First-principles data

amorphous InGaZnO4 (cooled at 3 K/ps), Zn atom (bonded to 5 O; 2.61 Å from the defect) at interstitial H (charge -1; as a hydroxyl; nearest metals Ga at 2.2 Å, In at 2.5 Å, Zn at 2.6 Å, Ga at 2.7 Å and Ga at 2.8 Å) by LAK on r2SCAN geometries (remark: such values missed their lab check; a learned potential made the glass; it may ionize in a larger cell; metals trap two of the electrons, and in HSE06 such forms are almost never as stable as charge +1; includes a lasting rearrangement of the glass) => nuclear quadrupole coupling constant C_Q of ⁶⁷Zn -26.3 MHz